With r2SCAN, we obtain for an ordered alloy with Cr substituting for 1 of 16 Cu atoms in copper (Fm-3m, no. 225) (charge-neutral Cu15Cr supercell (Im-3m)) (remark: good to about 1 Å³) a volume change per Cr atom relative to the pure host of 4.0 Å3.